Simulation summary

1. CoGa2S4 [I-42m], at 600 K: r2SCAN lattice thermal conductivity κL 8.1 W/mK, κ_lat without phonon-isotope scattering 8.2 W/mK, κph with boundary scattering for 100 nm grains 4.7 W/mK, lattice thermal diffusivity (D_lat) 4.2 mm²/s, volumetric heat capacity at constant volume 1.95 MJ/(m³ K), heat-capacity-weighted mean anharmonic linewidth relative to frequency (%) 1.5